DFT results

formula  case  functional  remark  result
TiN(111), with a full layer of O in the places of the next N, and H on one O in three, carrying the product of Ru(chd)(CO)3 → Ru(chd)(CO)2* + CO  reaction Ru(chd)(CO)2* + H2 → Ru(chd)(CO)2(H2) (which leaves the surface), 0.93 nm² supercell  RPBE//r²SCAN+rVV10  not checked against measurements  activation barrier (from the adsorbed state) 0.19 eV; transition-state energy (relative to the separated reactants) 0.19 eV; reaction energy (from the separated reactants to the adsorbed products) -0.45 eV; reaction energy (from the separated reactants to the separated products) -0.67 eV; desorption energy of the gaseous product -0.22 eV
amorphous HfO2 with 6.7 OH/nm² after O-H* + Ru(cymene)(chd) → O-Ru(cymene)(chd·H)*  reaction Ru(cymene)(chd·H)* + H2 → RuH(cymene)* + chd·H2, 1.19 nm² supercell  rev-vdW-DF2//r²SCAN+rVV10  not checked against measurements; a lower path may exist; an unconfirmed saddle; one patch of a glass that a learned potential made  activation barrier (from the adsorbed state) 1.23 eV; transition-state energy (relative to the separated reactants) 1.12 eV